First-principles data

DD-RSH-CAM predicts that iron incorporated on the germanium sublattice (FeGe) in rutile germania (remark: this method missed its lab check on levels) has an emission linewidth at 300 K for electron capture by the 0 charge state of 0.68 eV. HSE06 on r2SCAN geometries predicts that an O atom (bonded to 1 In and 3 Ga at 1.91 to 2.45 Å) in amorphous indium-gallium oxide (1:1 In:Ga) (defect-free, quenched sample 7) (remark: such values missed their lab check; a learned potential made the glass) has a C_Q(¹⁷O) of -3.55 MHz. rev-vdW-DF2//r2SCAN+rVV10 gives the reaction O-H* + V(NMe2)4 → O-V(NMe2)3* + HNMe2 (first ligand exchange) on α-cristobalite SiO2(101) with single silanols (one OH per surface Si) at 4.9 per nm² (1.63 nm² cell) (remark: not checked against measurements) an adsorption energy prior to reaction, negative for binding of -0.87 eV, an E(separated products) − E(separated reactants) of -0.93 eV, a ΔE_rxn from the separated reactants to the separated products, at the most favourable site found of -1.19 eV, a product-complex energy relative to the separated reactants (products adsorbed, not yet desorbed) of -1.09 eV and a ΔE_des of the gaseous product of 0.16 eV. r²SCAN gives Ru at the coherent interface of Rh(111) with Ru(0001) (one solute atom per 0.75 nm², matched at 1:1 surface cells, rotated by 0°, Ru strained by -0.6% and -0.6%) (remark: not checked against measurements; an idealized interface, with no sites tried inside the Ru) an impurity segregation energy from substitutional solution in bulk rhodium, energetically most favourable site (negative if bound) of 0.01 eV.